DFT results

Al-Re compound Al₆Re in #63, (011) top surface, current in that plane and perpendicular to [100], single crystal with fully diffuse surfaces | r²SCAN + a Boltzmann size-effect model (remark: not checked against measurements; its bulk resistivity comes from a calculation that missed its lab check) | square-wire resistivity at 295 K (5 nm wide): 82.8 μΩ cm | square-wire resistivity at 295 K (10 nm wide): 61.5 μΩ cm | square-wire resistivity at 295 K (20 nm wide): 50.8 μΩ cm
alpha-titanium in #194, (10-10) top surface, current along [-12-10], single crystal with fully diffuse surfaces | PBEsol + a Boltzmann size-effect model (remark: not checked against measurements; the lattice has imaginary phonons at 295 K in one or more functionals) | square-wire resistivity at 295 K (5 nm wide): 71.8 μΩ cm | square-wire resistivity at 295 K (10 nm wide): 59.8 μΩ cm | square-wire resistivity at 295 K (20 nm wide): 54.1 μΩ cm
L21 MgNi₂Sn, (001) top surface, current in that plane and perpendicular to [110], single crystal with fully diffuse surfaces | r²SCAN + a Boltzmann size-effect model (remark: not checked against measurements; its bulk resistivity comes from a calculation that missed its lab check) | square-wire resistivity at 295 K (5 nm wide): 27.0 μΩ cm | square-wire resistivity at 295 K (10 nm wide): 18.0 μΩ cm | square-wire resistivity at 295 K (20 nm wide): 13.3 μΩ cm
titanium silicon carbide MAX phase, averaged over orientations, single crystal with fully diffuse surfaces | r²SCAN + a Boltzmann size-effect model (remark: not checked against measurements; its bulk resistivity comes from a calculation that missed its lab check) | square-wire resistivity at 295 K (5 nm wide): 50.6 μΩ cm | square-wire resistivity at 295 K (10 nm wide): 34.7 μΩ cm | square-wire resistivity at 295 K (20 nm wide): 26.7 μΩ cm | square-wire resistivity at 295 K (50 nm wide): 22.1 μΩ cm
CrB-type ScSi in Cmcm, (101) top surface, current along [10-1], single crystal with fully diffuse surfaces | r²SCAN + a Boltzmann size-effect model (remark: not checked against measurements; its bulk resistivity comes from a calculation that missed its lab check) | square-wire resistivity at 295 K (5 nm wide): 80.8 μΩ cm | square-wire resistivity at 295 K (10 nm wide): 55.7 μΩ cm | square-wire resistivity at 295 K (20 nm wide): 42.6 μΩ cm
calcium cobalt silicide CaCo₂Si₂ in #139, averaged over orientations, single crystal with fully diffuse surfaces | r²SCAN + a Boltzmann size-effect model (remark: not checked against measurements; its bulk resistivity comes from a calculation that missed its lab check) | square-wire resistivity at 295 K (5 nm wide): 45.0 μΩ cm | square-wire resistivity at 295 K (10 nm wide): 28.5 μΩ cm | square-wire resistivity at 295 K (20 nm wide): 20.0 μΩ cm | square-wire resistivity at 295 K (50 nm wide): 15.0 μΩ cm
CrB-type HfAl, (101) top surface, current in that plane and perpendicular to [10-1], single crystal with fully diffuse surfaces | r²SCAN + a Boltzmann size-effect model (remark: not checked against measurements; its bulk resistivity comes from a calculation that missed its lab check) | square-wire resistivity at 295 K (5 nm wide): 91.0 μΩ cm | square-wire resistivity at 295 K (10 nm wide): 66.6 μΩ cm | square-wire resistivity at 295 K (20 nm wide): 54.6 μΩ cm
tetragonal yttrium dicarbide in #139, averaged over orientations, single crystal with fully diffuse surfaces | r²SCAN + spin-orbit coupling + a Boltzmann size-effect model (remark: not checked against measurements; its bulk resistivity comes from a calculation that missed its lab check) | square-wire resistivity at 295 K (5 nm wide): 36.5 μΩ cm | square-wire resistivity at 295 K (10 nm wide): 25.5 μΩ cm | square-wire resistivity at 295 K (20 nm wide): 20.0 μΩ cm | square-wire resistivity at 295 K (50 nm wide): 16.9 μΩ cm